Simulation summary

C7H14Ag2N4S2 (P-1), (001) surface, ending in N over AgC, from the bulk band edges by HSE06 => ionization potential 7.04 eV
VAg<sub>3</sub>Se<sub>3</sub>S (R3m, no. 160), (0001) facet, top layer V, then 3 Se, from the bulk band edges by r2SCAN+rVV10 => ionization potential 4.92 eV
AlIn<sub>3</sub>Sb<sub>4</sub> (P-43m, no. 215), (210) facet, top layer Sb, then InAl, from the bulk band edges by HSE06 => ionization potential 4.60 eV
kononovite (NaMgSO<sub>4</sub>F), (100) facet, top layer O, then O and NaMgSF, from the bulk band edges by HSE06 => ionization potential 8.66 eV
Ba<sub>4</sub>Sb<sub>2</sub>SiSe<sub>11</sub> (Cmc2<sub>1</sub>, no. 36), (010) facet, top layer Si, then 2 Se and Se, from the bulk band edges by r2SCAN+rVV10 => ionization potential 5.27 eV
BaMgF4 (Cmcm), (001) surface, ending in half a plane of F over BaMgF, from the bulk band edges by r2SCAN => ionization potential 8.65 eV
CoPO<sub>3</sub>F·3H<sub>2</sub>O (P-1, no. 2), (11-1) facet, top layer 2 O, then 2 H, from the bulk band edges by HSE06 => ionization potential 7.47 eV
Ga<sub>2</sub>SbP (I-42d, no. 122), (110) facet, top layer Ga, then SbP, from the bulk band edges by r2SCAN => ionization potential 4.97 eV
La2HfO5 (Pnma), (101) surface, ending in half a plane of O over Hf, from the bulk band edges by HSE06 => ionization potential 6.56 eV
rock-salt scandium mononitride, (110) facet, top layer a half-occupied layer of ScN, then ScN, from the bulk band edges by r2SCAN => ionization potential 3.70 eV
Ru2Ge3 (Pbcn), (110) surface, ending in Ge over Ge and Ge, from the bulk band edges by r2SCAN => ionization potential 4.52 eV
CuTh2(PO4)3 (C2/c), (100) surface, ending in half a plane of O over P, from the bulk band edges by HSE06 => ionization potential 6.59 eV
tungsten sulfide selenide (P-6m2, no. 187), (0001) facet, top layer S, then W, from the bulk band edges by r2SCAN+rVV10 => ionization potential 5.20 eV
6H-CoBa<sub>3</sub>Sb<sub>2</sub>O<sub>9</sub>, (10-10) facet, top layer a half-occupied layer of Ba<sub>2</sub>Co<sub>2</sub>, then O, from the bulk band edges by HSE06 => ionization potential 4.88 eV
Ag<sub>3</sub>In<sub>2</sub>P<sub>3</sub>O<sub>12</sub> (C2/c, no. 15), (100) facet, top layer O, then O and Ag<sub>3</sub>P, from the bulk band edges by r2SCAN => ionization potential 6.08 eV
FeSeS (Pmn2<sub>1</sub>, no. 31), (001) facet, top layer S, then Fe, from the bulk band edges by r2SCAN => ionization potential 5.77 eV
InBa<sub>3</sub>P<sub>3</sub> (Pnma, no. 62), (101) facet, top layer Ba (out of Ba<sub>2</sub>P), then BaP (out of Ba<sub>2</sub>P) and P, from the bulk band edges by r2SCAN+rVV10 => ionization potential 2.47 eV
Na2Mg2NiH6 (Pnma), (101) surface, ending in Na over 2 H (out of NaH2), Na, Na (out of NaH2) and NaH3, from the bulk band edges by HSE06 => ionization potential 3.11 eV
BaGe<sub>7</sub>P<sub>12</sub> (R-3, no. 148), (10-11) facet, top layer a half-occupied layer of Ba, then Ge, from the bulk band edges by HSE06 => ionization potential 4.71 eV
K<sub>2</sub>HgCl<sub>4</sub>·H<sub>2</sub>O (Pbam, no. 55), (001) facet, top layer 2 H, then 2 Cl, from the bulk band edges by r2SCAN => ionization potential 6.94 eV
HfCa<sub>2</sub>O<sub>4</sub> (Pbam, no. 55), (111) facet, top layer 2 O, then CaO, from the bulk band edges by HSE06 => ionization potential 5.93 eV
Pr(HPO3)(H2PO2)·2H2O (P212121), (001) surface, ending in H over H and H, from the bulk band edges by HSE06 (remark: 4f levels left out) => ionization potential 7.28 eV
V<sub>4</sub>NiS<sub>8</sub> (C2/m, no. 12), (31-2) facet, top layer a half-occupied layer of S, then S, S and 2 V, from the bulk band edges by r2SCAN => ionization potential 5.71 eV
barium monoaluminate (P2<sub>1</sub>2<sub>1</sub>2<sub>1</sub>, no. 19), (010) facet, top layer 2 Al, then 2 O, from the bulk band edges by HSE06 => ionization potential 7.36 eV
V2Te3 (C2/m), (20-1) surface, ending in Te over Te and Te, from the bulk band edges by HSE06 => ionization potential 5.13 eV
GdLa<sub>15</sub>O<sub>24</sub> (C2, no. 5), (001) facet, top layer La<sub>4</sub>O<sub>6</sub>, then LaO<sub>3</sub>, from the bulk band edges by HSE06 => ionization potential 5.05 eV
SnLa<sub>2</sub>O<sub>2</sub>S<sub>3</sub> (Pnma, no. 62), (011) facet, top layer La, then S, from the bulk band edges by HSE06 => ionization potential 5.54 eV
CaZn<sub>3</sub>C<sub>4</sub>O<sub>12</sub> (R32, no. 155), (01-12) facet, top layer O, then O, ZnC, O and O, from the bulk band edges by HSE06 => ionization potential 7.84 eV
LiTbO2 (Pnma), (001) surface, ending in Li over half a plane of O, O and Tb, from the bulk band edges by r2SCAN (remark: 4f levels left out) => ionization potential 5.20 eV
KLi3PbO4 (P-1), (114) surface, ending in KLi3PbO4 over KLi3PbO4, from the bulk band edges by r2SCAN => ionization potential 5.51 eV
Berthollet's salt (Pnma, no. 62), (100) facet, top layer O, then Cl, from the bulk band edges by r2SCAN => ionization potential 6.81 eV
Rh<sub>2</sub>CdO<sub>4</sub> (Fd-3m, no. 227), (111) facet, top layer a half-occupied layer of Rh, then Cd, from the bulk band edges by r2SCAN => ionization potential 4.01 eV